Relaxed structures from a DFT study of the gas-phase ligand exchange RhF6 + SiH3N(CH3)2 → Rh(N(CH3)2)F5 + SiH3F

They can include metastable forms and fragments. Learned potentials proposed many of the starting structures.

The products' complex (2 C, 6 F, 9 H, 1 N, 1 Rh and 1 Si atoms, quartet), relaxed in ωB97X-D3(BJ):
20
pbc="F F F"
Rh 1.504 -0.356 0.952
F 2.836 -0.1 -0.269
F 2.444 -1.608 1.931
F -1.884 -0.565 -0.557
F 2.179 1.014 2.015
F 0.811 -1.715 -0.136
F 0.026 -0.435 2.021
C -0.33 1.995 0.55
H -0.377 2.918 -0.047
H -1.348 1.576 0.646
H 0.071 2.187 1.554
N 0.478 1.015 -0.117
C 0.533 1.003 -1.551
H 1.357 1.669 -1.868
H -0.416 1.372 -1.968
H 0.75 -0.012 -1.905
Si -2.089 -2.161 -0.348
H -1.616 -2.54 0.997
H -1.377 -2.866 -1.434
H -3.551 -2.391 -0.466

The reactants' complex (2 C, 6 F, 9 H, 1 N, 1 Rh and 1 Si atoms, quartet), relaxed in ωB97X-D3(BJ):
20
pbc="F F F"
Rh 1.589 -0.793 1.577
F 1.721 -1.225 -0.25
F 1.651 0.987 1.088
F -0.339 -0.678 1.393
F 3.41 -0.861 1.741
F 1.391 -2.546 1.972
F 1.442 -0.298 3.349
C -1.146 1.685 -0.073
H -2.071 1.508 0.488
H -1.244 2.548 -0.749
H -0.329 1.886 0.645
N -0.775 0.509 -0.819
C 0.228 0.66 -1.843
H -0.074 1.465 -2.534
H 1.174 0.945 -1.351
H 0.378 -0.284 -2.378
Si -1.545 -1.12 -0.489
H -2.573 -0.998 0.554
H -0.61 -2.249 -0.522
H -2.277 -1.14 -1.799
